Calculated properties

formula  symmetry  case  functional  remark  CBM depth below vacuum [eV]  experiment
K2S2O5(010) surface  P21/m, No. 11  thickness t = 12.3 Å  LDA  -  2.5  -
cubic aluminium arsenide(110) surface  -  thickness t = 16.1 Å  r²SCAN  -  4.3  AlAs (zincblende, F-43m): electron affinity = 3.5 eV (298 K)
SnSc2MgO6(10-10) surface  P-3m1, No. 164  thickness t = 5.8 Å  HSE  -  3.5  -
AlInPSb(11-20) surface  P3m1, No. 156  thickness t = 4.2 Å  HSE  -  3.5  -
yttrium(III) iodide  R-3, No. 148  two-dimensional crystal, 1 layer thick  r2SCAN+rVV10  -  3.4  -
ScSbSe2Te  Cm, No. 8  two-dimensional crystal, 1 layer thick  LDA  doubtful  4.8  -
Ga4GeSb2Te(100) surface  I-42m, No. 121  thickness t = 15.1 Å  LDA  -  4.1  -
Sb6SeTe8  C2/m, No. 12  two-dimensional crystal, 2 layers thick  rev-vdW-DF2  -  4.5  -
GaMgNO(100) surface  Pca21, No. 29  thickness t = 5.6 Å  HSE  -  2.8  -
RbSb2Se4(110) surface  P-1, No. 2  thickness t = 10.6 Å  r2SCAN+D3(BJ)-ATM  -  3.1  -
K2NaSbO4  I-4  (100) surface, 6.1 Å film  GGA-PBEsol  -  2.9  -
orthorhombic copper metagermanate  Pmma, No. 51  two-dimensional crystal, 2 layers thick  rMS-RPBEl  not the ground state  5.5  -
ordered In0.4Al0.6P(11-20) surface  R3m, No. 160  thickness t = 4.0 Å  optB88-vdW  -  3.9  -
Zn2Cd3Se2Te3(100) surface  Imm2, No. 44  thickness t = 4.3 Å  optB88-vdW  -  3.7  -
diindium selenide(001) surface  C2/m, No. 12  thickness t = 12.2 Å  GGA-PBEsol  -  3.8  -
VTaO5(100) surface  P4/n, No. 85  thickness t = 13.6 Å  HSE  -  5.3  -
ZrCa2O4(010) surface  Pbam, No. 55  thickness t = 19.6 Å  LDA  -  1.8  -
CaZnSi  P63/mmc  (11-20) surface, 8.4 Å film  LDA  -  3.3  -
TeP2O6F2  P-3  sheet, 1 layer  r2SCAN+D3(BJ)  -  3.1  -
wurtzite-derived Mg2SbN3  Cmc21  (100) surface, 5.1 Å film  HSE12  -  2.8  -
AlTl2NaF6(110) surface  Fm-3m, No. 225  thickness t = 5.9 Å  r²SCAN  -  2.4  -
InKS(001) surface  Cmcm, No. 63  thickness t = 6.0 Å  HISS  -  2.1  -
lead(II) selenide(10-10) surface  P63/mmc, No. 194  thickness t = 14.6 Å  r2SCAN+rVV10  -  4.3  PbSe (Fm-3m): electron affinity = 4.2 eV
silver(I) tricyanomethanide  Ima2, No. 46  two-dimensional crystal, 2 layers thick  LDA  -  3.2  -